{"formula": "Ba3P2S8", "sg": "P-3m1", "case": "holes", "xc": "HSE06 + SOC", "Seebeck coefficient S at T = 600 K and doping concentration 1e+18 cm⁻³ [μV/K]": 600, "Seebeck coefficient S at T = 600 K and doping concentration 1e+19 cm⁻³ [μV/K]": 402, "Seebeck coefficient S at T = 600 K and doping concentration 1e+20 cm⁻³ [μV/K]": 212, "Seebeck coefficient S at T = 600 K and doping concentration 1e+21 cm⁻³ [μV/K]": 103}
{"formula": "rhombohedral NaTmS₂", "sg": "No. 166", "case": "holes in the valence band", "xc": "hybrid DFT (HSE06)", "Seebeck coefficient S at T = 600 K and doping concentration 1e+18 cm⁻³ [μV/K]": 685, "Seebeck coefficient S at T = 600 K and doping concentration 1e+19 cm⁻³ [μV/K]": 487, "Seebeck coefficient S at T = 600 K and doping concentration 1e+20 cm⁻³ [μV/K]": 295, "Seebeck coefficient S at T = 600 K and doping concentration 1e+21 cm⁻³ [μV/K]": 134}